Calculated properties

compound	case	method	remark	stable charge from the valence band maximum to the conduction band minimum of GaN [e]
N dangling bond backed by three Ga, with the N replaced by O, near the Al₂SiO₅/GaN(0001) interface	1.3 Å from the Al₂SiO₅/N-face GaN(0001̄) interface (interface 2), on the GaN side	HISS	one site in one model; shallow levels aren't counted	0.00